Calculated properties

With r²SCAN, we obtain for WTe3 in Cmcm (+5.4% shear strain between [001] and [100]) an electronic DOS in a window of about ±0.2 eV centered on the Fermi energy of 0.369 states/eV per atom. With GGA-PBEsol, we obtain for tetragonal Ge1 Ni1 Ta1 in P4/nmm an electronic DOS in a window of about ±0.2 eV centered on the Fermi energy of 0.782 states/eV per atom. Calculations on tetragonal Pt3 V1 Zn2 in P4/mmm with GGA-PBEsol yield an electronic DOS in a window of about ±0.2 eV centered on the Fermi energy of 0.512 states/eV per atom. With r²SCAN, we obtain for orthorhombic ordered MnSe0.5Te0.5 in Pmmn (+2% biaxial strain in the (001) plane) (remark: not the ground state) an electronic DOS in a window of about ±0.2 eV centered on the Fermi energy of 0.110 states/eV per atom, a spin polarisation near the Fermi level of 61.73 %, a maximum local spin moment of 4.520 Bohr magnetons, an E_strained − E_unstrained of 6.088 meV atom⁻¹ and a mean biaxial stress (tension positive) of 2.169 GPa.